Calculated properties

compound, symmetry, system, functional, remark, result, measured
ordered Mg0.5Zn0.5O, P3m1, "(11-20) face, 9.8 Å thin film", r2SCAN, -, VBM depth below vacuum 5.9 eV, -
TaAlPb2O6, P4/mmm, "chlorine substituting for oxygen (next to 1 Al and 1 Ta), 1-in-18 replacement", PBEsol, doubtful: it includes the strain energy of another functional's geometry, substitution energy 4.7 eV, -
SnGeSi2O8, P1, -, rigid-ion Morse (force field), -, G_VRH 18.65 GPa; Hill Young's modulus EH 16.35 GPa; frequency of the highest optical mode at Γ in the computed cell 1062 cm⁻¹; isotropic Poisson ratio (VRH) -0.561; polycrystalline longitudinal elastic wave velocity vl 2.966 km s⁻¹; S-wave velocity of the polycrystalline material 2.445 km s⁻¹, -
B1 hafnium nitride, -, "(110) face, 4.8 Å thin film", PBE, -, work function Φ 3.7 eV, HfN (Fm-3m): work function = 3.7 eV
SnSiGe2, P3m1, "(11-20) surface, 6.2 Å film, hydrogen-capped", PBEsol, -, film thickness t between the outermost non-hydrogen atom centers 4.275 angstrom; shortest distance between non-H atoms 2.399 angstrom, -
TiHfCN, R3m, "neutral C vacancy (next to 6 Ti), 32-atom cell, from the pure elements", PBE, doubtful: it includes the strain energy of another functional's geometry, defect formation energy 1.0 eV, -
AlCoRhTi, P4mm, "(110) face, 4.2 Å thin film", MACE-MPA-0 (machine-learned potential), -, E_surf 1.8 J m⁻², -
calcium fluoride, Fm-3m, "neutral vacancy on the fluorine sublattice, simulation box of 24 atoms", PBE, doubtful, total magnetization of the cell 0.000 Bohr magnetons; max. atomic spin moment ms 0.000 Bohr magnetons, -
C15 HfZn2, Fd-3m, "neutral Zn vacancy, 24-atom cell, Zn-rich", r2SCAN, -, defect formation energy 1.9 eV, -
Mo4S3Se4Te, P3m1, "neutral vacancy on the sulfur sublattice (site 1 of 3), simulation box of 48 atoms", HSE06, doubtful, total magnetization of the cell 0.500 Bohr magnetons; max. atomic spin moment ms 0.205 Bohr magnetons, -
NiAuCu2In2, P3m1, -, LDA, -, density of states within about 0.2 eV of the Fermi energy 0.289 states/eV per atom, -
HfZrGe2O8, I-4, -, PBE, -, excess enthalpy over a mechanical mixture of I41/a HfGeO4 and I41/a ZrGeO4 0.320 meV per atom, -
SiC2O6, C222, -, HSE06@PBE, -, calculated band-gap energy 8.8 eV, -
NiFeB2, Pmn21, -, LDA, -, density of states within about 0.4 eV of the Fermi energy 0.480 states/eV per atom, -
Ti3Sr2BaO9, P-3m1, -, rigid-ion Morse (force field), -, θD from elastic constants 593.7 K, -
PdPtSi2, Cc, -, PBE, -, density of states within about 0.4 eV of the Fermi energy 0.262 states/eV per atom, -